According to SevenNet-l3i5 (machine-learned potential), a (001)-oriented surface of Ag1 Ba2 O4 (I4/mmm, No. 139) (t_film = 19.3 Å) has a surface energy per unit area of 0.34 J m-2.
According to GGA-PBEsol, a (110)-oriented surface of S1 Se4 Sn5 (I4/mmm, No. 139) (t_film = 11.8 Å) has a surface energy per unit area of 0.14 J m-2.
According to r2SCAN+D3(BJ), a Bi(Sn) center (next to 3 S and 3 Se) in Ge1 S2 Se4 Sn2 (P3m1, No. 156) (1 of 8 replaced) has a unit-cell edge length a of 3.714 angstrom, a c of 18.34 angstrom, an average distance from the dopant site to its 6 nearest neighbors of 2.748 angstrom and a volume change per atom of 0.757 %.
At the GGA-PBEsol level, a neutral Ti vacancy (next to 6 Rh and 8 Ti) in Ti2Rh (Cmcm) (36-atom cell, Ti-rich) shows a defect formation enthalpy ΔH_f of 2.58 eV.
At the HISS level, a (100)-oriented slab of Pt1 Ti2 (thickness ≈ 8 Å, Ag substituted for the outermost Pt) shows a near-Fermi-level density of states (DOS, window half-width ≈ 0.2 eV) of 0.755 states/eV per atom.
At the r2SCAN+rVV10 level, Fe13 Ir3 (P4/mmm, No. 123) shows a near-Fermi-level density of states (DOS, window half-width ≈ 0.4 eV) of 0.550 states/eV per atom, a near-E_F spin polarization of -34.16 % and a largest local magnetic moment (spin contribution) of 2.992 μB.
At the HISS level, the (010) surface of InGaPAs (Pmm2) (10.2 Å film) shows a theoretical band-gap energy of 1.46 eV.
At the r²SCAN level, a Cd(Cu) center (4-fold site) in Cu3 In1 O6 (Cmmm, No. 65) (1 of 9 replaced) shows a near-Fermi-level density of states (DOS, window half-width ≈ 0.4 eV) of 0.259 states/eV per atom, a near-E_F spin polarization of -14.94 %, a net magnetic moment of the simulation cell (spin only) of 10.78 μB and a largest local magnetic moment (spin contribution) of 0.940 μB.